Calculated properties

C6H4N2O10Zn (C2/c); r2SCAN+rVV10; Zn 3d PDOS per atom integrated over occupied states 10; centre of gravity of the occupied Zn 3d states with respect to the top of the valence band -4.02 eV; C 2p PDOS per atom integrated over occupied states 2.2; centre of gravity of the occupied C 2p states with respect to the top of the valence band -5.59 eV; O 2p PDOS per atom integrated over occupied states 4.6; centre of gravity of the occupied O 2p states with respect to the top of the valence band -3.82 eV
C10H7F2MnO2 (P-1); r2SCAN+rVV10; O 2p PDOS per atom integrated over occupied states 4.4; centre of gravity of the occupied O 2p states with respect to the top of the valence band -6.18 eV; F 2p PDOS per atom integrated over occupied states 5.1; centre of gravity of the occupied F 2p states with respect to the top of the valence band -6.76 eV
Ti2AlGe3 (Amm2); r2SCAN; Ti 3d PDOS per atom integrated over occupied states 3.1; centroid of the occupied Ti 3d PDOS (EF = 0) -1.87 eV; Al 3p PDOS per atom integrated over occupied states 2.1; centroid of the occupied Al 3p PDOS (EF = 0) -4.53 eV; Ge 4s PDOS per atom integrated over occupied states 1.4; centroid of the occupied Ge 4s PDOS (EF = 0) -8.85 eV
Ca2IrAuN (P4/mmm); r2SCAN; Ir 5d PDOS per atom integrated over occupied states 7.8; centroid of the occupied Ir 5d PDOS (EF = 0) -3.01 eV; Au 5d PDOS per atom integrated over occupied states 9.9; centroid of the occupied Au 5d PDOS (EF = 0) -4.51 eV; N 2p PDOS per atom integrated over occupied states 4.4; centroid of the occupied N 2p PDOS (EF = 0) -5.34 eV
La3Ni2Cu3 (Cmcm); r2SCAN; La 5d PDOS per atom integrated over occupied states 2.3; centroid of the occupied La 5d PDOS (EF = 0) -2.17 eV; La 4f PDOS per atom integrated over occupied states 0.2; centroid of the occupied La 4f PDOS (EF = 0) -1.81 eV; Ni 3d PDOS per atom integrated over occupied states 8.9; centroid of the occupied Ni 3d PDOS (EF = 0) -1.67 eV
Ca2PtGe3 (P6/mmm); r2SCAN; Pt 5d PDOS per atom integrated over occupied states 9.2; centroid of the occupied Pt 5d PDOS (EF = 0) -3.36 eV; Ge 4s PDOS per atom integrated over occupied states 1.5; centroid of the occupied Ge 4s PDOS (EF = 0) -8.92 eV; Ge 4p PDOS per atom integrated over occupied states 3.3; centroid of the occupied Ge 4p PDOS (EF = 0) -3.07 eV
Ba2RhPt4Sb3 (P-4m2); r2SCAN; Sb 5s PDOS per atom integrated over occupied states 1.7; centroid of the occupied Sb 5s PDOS (EF = 0) -9.95 eV; Sb 5p PDOS per atom integrated over occupied states 3.6; centroid of the occupied Sb 5p PDOS (EF = 0) -3.77 eV
BaSr2Au8Sn3 (C2/m); r2SCAN; Sn 5p PDOS per atom integrated over occupied states 3.1; centroid of the occupied Sn 5p PDOS (EF = 0) -3.18 eV
ZrZn5 (P6/mmm); r2SCAN; Zr 4d PDOS per atom integrated over occupied states 3.7; centroid of the occupied Zr 4d PDOS (EF = 0) -1.78 eV; Zn 3d PDOS per atom integrated over occupied states 10; centroid of the occupied Zn 3d PDOS (EF = 0) -7.85 eV
HfTi2As2 (P4/mbm); r2SCAN; As 4p PDOS per atom integrated over occupied states 3.7; centroid of the occupied As 4p PDOS (EF = 0) -4.40 eV
Na2MoS4 (P21/m); r2SCAN+rVV10; Mo 4d PDOS per atom integrated over occupied states 4.9; S 3p PDOS per atom integrated over occupied states 4.6; centre of gravity of the occupied S 3p states with respect to the top of the valence band -1.87 eV
LaGe2 (Cmmm); r2SCAN; La 5d PDOS per atom integrated over occupied states 2.1; centroid of the occupied La 5d PDOS (EF = 0) -2.40 eV; La 4f PDOS per atom integrated over occupied states 0.2; centroid of the occupied La 4f PDOS (EF = 0) -1.43 eV; Ge 4s PDOS per atom integrated over occupied states 1.4; centroid of the occupied Ge 4s PDOS (EF = 0) -8.63 eV
Sc2Pt2Au (P4/mbm); r2SCAN; Sc 3d PDOS per atom integrated over occupied states 1.8; centroid of the occupied Sc 3d PDOS (EF = 0) -3.00 eV; Pt 5d PDOS per atom integrated over occupied states 9.1; centroid of the occupied Pt 5d PDOS (EF = 0) -3.69 eV; Au 5d PDOS per atom integrated over occupied states 9.7; centroid of the occupied Au 5d PDOS (EF = 0) -4.53 eV
Pb2NiPaS5 (Cmc21); r2SCAN; Pa 5f PDOS per atom integrated over occupied states 1.7; centre of gravity of the occupied Pa 5f states with respect to the top of the valence band -2.05 eV; S 3p PDOS per atom integrated over occupied states 4.5; centre of gravity of the occupied S 3p states with respect to the top of the valence band -3.20 eV
Y4Rh3Ag (P4/mmm); r2SCAN; Y 4d PDOS per atom integrated over occupied states 2.0; centroid of the occupied Y 4d PDOS (EF = 0) -2.39 eV; Rh 4d PDOS per atom integrated over occupied states 8.4; centroid of the occupied Rh 4d PDOS (EF = 0) -2.50 eV; Ag 4d PDOS per atom integrated over occupied states 9.7; centroid of the occupied Ag 4d PDOS (EF = 0) -5.24 eV
KNa2PO3S (Cm); r2SCAN; K 3p PDOS per atom integrated over occupied states 6.0; centre of gravity of the occupied K 3p states with respect to the top of the valence band -12.32 eV; P 3p PDOS per atom integrated over occupied states 1.4; centre of gravity of the occupied P 3p states with respect to the top of the valence band -5.38 eV; O 2p PDOS per atom integrated over occupied states 5.1; centre of gravity of the occupied O 2p states with respect to the top of the valence band -2.68 eV